Calculated properties

* amorphous InGaZnO4 (cooled at 3 K/ps), O atom (bonded to 2 In, 1 Ga and 1 Zn; 3.62 Å from the defect) at interstitial H (charge +1; as a hydroxyl; nearest metals Zn at 2.5 Å, In at 2.6 Å, Ga at 2.9 Å, Zn at 2.9 Å and Zn at 3.1 Å): HSE06 on r²SCAN geometries (remark: such values missed their lab check; a learned potential made the glass; includes a lasting rearrangement of the glass) quadrupole coupling C_Q of ¹⁷O 2.72 MHz